Crystal & Symmetry & System & Theory & Remark & Result \\
\hline
Ag$_3$SbS$_2$TeSe & No. 1 & - & DFT-PBEsol & - & transverse speed of sound in a polycrystal 1.364 km/s; elastic Debye temperature 154.2 K \\
LaPt$_2$Zn$_3$ & No. 191 & - & DFT-HSE06 & - & formation energy -0.83 eV/atom \\
Ba$_2$ZnAl$_7$ & No. 115 & - & SevenNet-0 (machine-learned potential) & - & elastic constant C44 11.22 GPa; Poisson's ratio (Hill average) 0.377; longitudinal speed of sound in a polycrystal 3.999 km/s; transverse speed of sound in a polycrystal 1.780 km/s; elastic Debye temperature 208.1 K \\
Co$_3$Ag$_2$Cu & No. 12 & on the lattice of Co3Ag2Al & DFT-PBEsol & - & lowest optical phonon at the zone centre (negative if imaginary) 86.06 cm⁻¹ \\
YScCu2Ga2 & P-3m1 & at 3 GPa & DFT-PBEsol & - & density of states within about 0.2 eV of the Fermi level 0.488 states/eV per atom \\
IrPt$_2$Ag & No. 47 & on the lattice of IrPt2Cu & PBEsol+SOC & - & density of states within about 0.2 eV of the Fermi level 1.030 states/eV per atom \\
MnCo$_2$Sn & No. 225 & -1.5% uniaxial strain along [110] & DFT-r2SCAN & without LO-TO splitting & highest zone-center phonon 259 cm-1 \\
SbTeS$_2$ & No. 1 & - & rVV10 & - & calculated smallest direct gap 0.340 eV \\